Calculated properties

* LiAsCO (space group Cmcm): DSH calculated band gap 3.57 eV
* Ta$_{3}$AlB$_{8}$ (space group P6/mmm), with the lattice vectors of Mg$_{3}$AlB$_{8}$: r²SCAN density of states within about 0.4 eV of the Fermi level 0.233 states/eV per atom
* CuGa$_{3}$As$_{2}$Te$_{2}$ (space group P$\bar{4}$m2): BEEF-vdW volume 26.5 Å³ per atom
* tetragonal PTO (space group P4mm), uniaxial strain ε = -3.6% along [100]: PBEsol on HSE06 bands+SOC hole mobility at 300 K (mean over directions) 55.30 cm²/(V s), hole mobility at 300 K (along the stress) 65.13 cm²/(V s), hole mobility at 300 K (across the stress, on average) 50.38 cm²/(V s)
* InGa2N3 (space group P3m1), +1.2% biaxial strain in the (0001) plane: r²SCAN lattice constant a 3.338 Å, lattice constant c 8.101 Å, density 6.293 g/cm³, mean distance to the nearest neighbour 1.978 Å, shortest distance from Ga to its first shell of neighbours 1.924 Å, longest distance from Ga to its first shell of neighbours 2.020 Å
* ordered Ge$_{0.125}$Si$_{0.875}$ (space group Pmm2): r²SCAN lowest optical phonon at the zone centre (negative if imaginary) 112.4 cm⁻¹, mean lattice thermal conductivity at 300 K 65.26 W/(m K), mean lattice thermal conductivity at 300 K with a single isotope of each element 72.09 W/(m K)
* In$_{2}$MnZnF$_{6}$ (space group Fm$\bar{3}$m): PBEsol+SOC magnetic moment 0.50 μB per atom
* La$_{8}$SeO$_{3}$ (space group Cm): PBEsol density of states within about 0.4 eV of the Fermi level 1.190 states/eV per atom, energy of mixing from La2O and La2Se in the P63mc structure 52.99 meV/atom
* ordered Ga$_{0.5}$Al$_{0.5}$BP$_{2}$ (space group Amm2), under biaxial strain of -3% in the (001) plane: PBEsol (remark: without LO-TO splitting) highest zone-center phonon 699 cm⁻¹
* MnGa2S4 (space group I-4), -1.5% biaxial strain in the (001) plane: rVV10+U largest spin moment on one atom 4.507 μB
* Pb2Sn2Se2STe (space group Cm), +1% biaxial strain in the (001) plane: r²SCAN (remark: doubtful: the cells may differ in a second way, such as a distortion that only some of them made, so their differences needn't come from the stated change) lowest optical phonon at the zone centre (negative if imaginary) -49.16 cm⁻¹
* V$_{3}$Mo$_{3}$Ge$_{2}$ (space group R32): LAK formation energy -0.33 eV per atom
* ordered Ga$_{0.5}$Al$_{0.5}$P (space group I$\bar{4}$2d): PBEsol on HSE06 bands+SOC electron mobility at 300 K (mean over directions) 342.0 cm²/(V s), electron mobility at 300 K (in the basal plane) 358.2 cm²/(V s), electron mobility at 300 K (along c) 309.7 cm²/(V s)
* ordered Cd$_{0.25}$Zn$_{0.75}$S$_{0.75}$Te$_{0.25}$ (space group Cm), uniaxial strain ε = +1.5% along [100]: HSE06 lattice constant a 15.28 Å, lattice constant b 3.997 Å, lattice constant c 6.999 Å, density 4.694 g/cm³, mean distance to the nearest neighbour 2.438 Å, shortest distance from Te to its first shell of neighbours 2.576 Å
* BiSb3STe5 (space group R3m): rVV10 (remark: doubtful: the gap is so narrow that the bands may be inverted) electron effective mass 0.25 electron masses
* MgSnSe2 (space group R-3m): PBEsol formation energy -0.80 eV per atom